Simulation summary

Within PBEsol, BaPbTaNbO6 [I4/mmm] is found to have a theoretical band gap of 0.00 eV.
RuNi2Cu [P-6m2] was studied in LDA, where its theoretical band gap equals 0.00 eV.
Within HSE12s, Pd6Ge2S [P-62m] is found to have a theoretical band gap of 0.00 eV.
NbNi [P4/mmm] was studied in PBEsol+DMFT, where its theoretical band gap equals 0.00 eV.
Within HSE06, the Pd₄AuSn(010) surface [C2/m] (7.9 Å thick) is found to have a theoretical band gap of 0.00 eV.
Within LDA, Pt₄Cu [I4/m] is found to have a theoretical band gap of 0.00 eV.
Within HISS, Fr₂MgF₄ [I4/mmm] is found to have a theoretical band gap of 8.28 eV.
Within revPBE0, SrCaSe4 [P4/nbm] is found to have a theoretical band gap of 2.13 eV.
Within PBEsol, the Ca₂RhGeSn(010) surface [C2/m] (4.4 Å thick) is found to have a theoretical band gap of 0.00 eV.
Within TASK, the InAl₂As₂Sb(100) surface [I4̄m2] (10.6 Å thick) is found to have a theoretical band gap of 1.36 eV.
Within rVV10, an isolated sheet of FeRhSe₂ [P4̄m2] (1-layer-thick film) is found to have a theoretical band gap of 0.00 eV.
Within HSE06, a thin film exposing the (001) face of Mg₂Pd₄Sn₃ (~9 Å thick ({0001} of the parent hexagonal lattice), outermost Sn replaced by Pb) is found to have a theoretical band gap of 0.00 eV.
Within LDA, the SrAuAs(110) surface [I4₁md] (7.7 Å thick) is found to have a theoretical band gap of 0.23 eV.
La₃CSb [Pm3̄m] was studied in HSE06, where its theoretical band gap equals 0.00 eV.
Within HSE06, a thin film exposing the (110) face of TaNbSi (approximately 9 Å in thickness, {112}-oriented in the parent tetragonal frame, tungsten in place of the outermost tantalum) is found to have a theoretical band gap of 0.00 eV.
Within LAK, MgHfPt₂SbAs [Fdd2] is found to have a theoretical band gap of 0.00 eV.